clean molybdenum (110) surface, reaction Mo(PhEt)2 → C16H19Mo* + H* (by C-H scission; Mo(PhEt)2 = bis(ethylbenzene)molybdenum) at a full inhibitor layer of butanal (bound by butanal → C4H7O* + ½ H2; 5.9 per nm²), cell footprint 1.54 nm²
functional: rev-vdW-DF2//r2SCAN+rVV10
remark: not checked against measurements
adsorbed-product state energy with respect to the isolated reactants: 2.06 eV